Crystal	Symmetry	Case	Theory	Remark	Result	expt.
PtFe	R-3m	-	DFT (PBEsol)	not the ground state	mass density 15.59 g cm⁻³; mean nearest-neighbor separation 2.564 angstrom; cell length a 2.662 angstrom; unit-cell parameter c 26.13 angstrom; average Pt-site bond length (12 nearest neighbors) 2.716 angstrom	PtFe (tetraferroplatinum, tetragonal, P4/mmm): density 15.16 g/cm³
W2TiIrO8	Cmm2	-	r2SCAN meta-GGA	-	mass density 9.229 g cm⁻³; mean nearest-neighbor separation 1.951 angstrom; cell length a 6.748 angstrom; cell parameter along the b axis 6.799 angstrom; unit-cell parameter c 5.771 angstrom; average Ti-site bond length (6 nearest neighbors) 1.999 angstrom	-
CaTaBiO6	F-43m	-	DFT (PBEsol)	-	mass density 6.764 g cm⁻³; mean nearest-neighbor separation 2.061 angstrom; cell length a 8.023 angstrom; average Bi-site bond length (6 nearest neighbors) 2.062 angstrom	-
HgZnSeTe	Pmm2	-	DFT (PBE)	-	mass density 6.570 g cm⁻³; mean nearest-neighbor separation 2.617 angstrom; cell length a 4.346 angstrom; cell parameter along the b axis 4.403 angstrom; unit-cell parameter c 6.241 angstrom; average Zn-site bond length (4 nearest neighbors) 2.601 angstrom	-
GdScSi4	I-4m2	-	DFT (PBEsol)	-	mass density 4.869 g cm⁻³; mean nearest-neighbor separation 2.522 angstrom; cell length a 3.821 angstrom; unit-cell parameter c 14.70 angstrom; average Sc-site bond length (12 nearest neighbors) 2.993 angstrom	-
spinel Y2CdS4	Fd-3m	-1.5% isotropic strain within the (001) plane	r2SCAN meta-GGA	-	mass density 3.953 g cm⁻³; mean nearest-neighbor separation 2.605 angstrom; shortest bond length from S to its first coordination sphere 2.557 angstrom; distance from S to its farthest first-shell neighbor 2.740 angstrom; ε⊥ (normal to the (001) plane) 1.825 %	unstrained Y2CdS4 (spinel, Fd-3m): density 3.94 g/cm³ (calculated from X-ray cell)
2H-gallium(II) sulfide	-	-	PBE+D3(BJ)	-	mass density 3.936 g cm⁻³; mean nearest-neighbor separation 2.340 angstrom; cell length a 3.587 angstrom; unit-cell parameter c 15.42 angstrom; average S-site bond length (3 nearest neighbors) 2.340 angstrom	density 3.86 g/cm³ (hexagonal (lamellar)), a = 3.585, c = 15.5 Å (hP8)
LiMgP	Pnma	-	DFT (PBEsol)	-	mass density 1.927 g cm⁻³; mean nearest-neighbor separation 2.558 angstrom; cell length a 8.482 angstrom; cell parameter along the b axis 4.219 angstrom; unit-cell parameter c 5.991 angstrom; average P-site bond length (8 nearest neighbors) 2.594 angstrom	-
In2BAlN4	Cm	-	DFT (PBE)	-	mass density 5.572 g cm⁻³; mean nearest-neighbor separation 1.797 angstrom; cell length a 11.91 angstrom; cell parameter along the b axis 3.279 angstrom; unit-cell parameter c 5.504 angstrom; β (conventional cell) 116.2 deg	-
Sb2Se2Te	R-3m	-	PBE+D3(BJ)	-	mass density 6.299 g cm⁻³; mean nearest-neighbor separation 2.879 angstrom; cell length a 4.110 angstrom; unit-cell parameter c 28.60 angstrom; average Sb-site bond length (3 nearest neighbors) 2.816 angstrom	a = 4.115 Å (tetradymite type)
GaAl3Sb4	Pmm2	-	r2SCAN meta-GGA	-	mass density 4.686 g cm⁻³; mean nearest-neighbor separation 2.689 angstrom; cell length a 4.487 angstrom; cell parameter along the b axis 5.987 angstrom; unit-cell parameter c 8.413 angstrom; average Sb-site bond length (5 nearest neighbors) 2.818 angstrom	-
CsPt2Se3	R-3m	-	r2SCAN meta-GGA	-	mass density 7.273 g cm⁻³; mean nearest-neighbor separation 2.656 angstrom; cell length a 7.447 angstrom; unit-cell parameter c 21.68 angstrom; average Se-site bond length (3 nearest neighbors) 2.483 angstrom	-
W3NbSe2Te6	Pm	-	PBE+D3(BJ)	-	mass density 9.171 g cm⁻³; mean nearest-neighbor separation 2.659 angstrom; cell length a 6.342 angstrom; cell parameter along the b axis 3.427 angstrom; unit-cell parameter c 13.06 angstrom; β (conventional cell) 90.07 deg	-
SrBi2TiO6	R32	-	DFT (PBEsol)	-	mass density 6.686 g cm⁻³; mean nearest-neighbor separation 2.058 angstrom; cell length a 6.018 angstrom; unit-cell parameter c 15.43 angstrom; average Bi-site bond length (6 nearest neighbors) 2.368 angstrom	-
LaMgGe	I41md	-	r2SCAN meta-GGA	-	mass density 5.037 g cm⁻³; mean nearest-neighbor separation 2.860 angstrom; cell length a 4.465 angstrom; unit-cell parameter c 15.60 angstrom; average Mg-site bond length (3 nearest neighbors) 2.589 angstrom	-
BaTaO3	Pm-3m	-	DFT (PBEsol)	-	mass density 8.935 g cm⁻³; mean nearest-neighbor separation 2.211 angstrom; cell length a 4.083 angstrom; average Ta-site bond length (6 nearest neighbors) 2.042 angstrom	-